Calculated properties

With RPBE, we obtain for NO adsorbed on the clean Al(111) surface (coverage 0.91 per nm², intact) (remark: at best metastable, as a reacted form is lower in r2SCAN+rVV10) a shortest O(adsorbate)-Al(surface) bond length of 1.80 Å.
With rev-vdW-DF2, we obtain for OH adsorbed on Al/Ru-terminated RuAl(110) a shortest adsorbate-to-substrate O–Al bond distance of 1.97 Å and an adsorbate O–H bond length of 0.98 Å.
Calculations on acac adsorbed on Al-terminated θ-CuAl2(001) precovered with 8.2 O per nm² (1.83 nm² cell, acac: acetylacetonate) with rev-vdW-DF2 (remark: the surface itself rearranges; the layer rearranges into a lower form than its reference; the layer has a lower arrangement that the search missed; the search may have missed a lower arrangement of the layer) yield a shortest adsorbate-to-substrate O–Al bond distance of 1.74 Å, a shortest adsorbate-to-substrate C–Al bond distance of 2.10 Å, a maximum C-C bond length within the adsorbate of 1.54 Å and a largest C-O bond length inside the adsorbate of 1.41 Å.